DD-PBE0 on HSE06 geometries run on quartz (SiO2) in No. 154, hydrogen–hydrogen defect pair (H_i–H_i), charge -1, spin 1/2, about C2 symmetry, nucleus: O with 2 Si at 1.61 Å, 3.07 Å from the atom with the most spin, mean of 2 alike (remark: this charge is never the stable one) finished: a_iso(¹⁷O) = -1.21 MHz, axial component of the ¹⁷O hyperfine tensor, (A∥ − A_iso)/2 = -0.60 MHz, eQV_zz/h at the ¹⁷O nucleus = -5.53 MHz, spin density integrated over the atom's Voronoi cell = 0.003 electrons
r2SCAN on HSE06 geometries run on monoclinic HfO2 in No. 14, nitrogen–fluorine defect pair (N_O–F_i), charge -1, spin 1/2, on the O site with 3 Hf at a mean 2.08 Å, about C1 symmetry, nucleus: O with 4 Hf at 2.12 to 2.29 Å, 2.65 Å from the atom with the most spin (remark: this charge is never the stable one; in a test radical the isotropic part was over 25% off the all-electron value) finished: a_iso(¹⁷O) = -14.1 MHz, axial component of the ¹⁷O hyperfine tensor, (A∥ − A_iso)/2 = -4.06 MHz
PBEsol on HSE06 geometries run on alpha-Al2O3, carbon incorporated on the oxygen sublattice (CO), charge 0, spin 1, about C2 symmetry, nucleus: O with 4 Al at 1.85 to 1.98 Å, 2.8 Å from the atom with the most spin, mean of 2 alike finished: a_iso(¹⁷O) = -5.86 MHz, axial component of the ¹⁷O hyperfine tensor, (A∥ − A_iso)/2 = -3.29 MHz, eQV_zz/h at the ¹⁷O nucleus = 2.15 MHz, spin density integrated over the atom's Voronoi cell = 0.039 electrons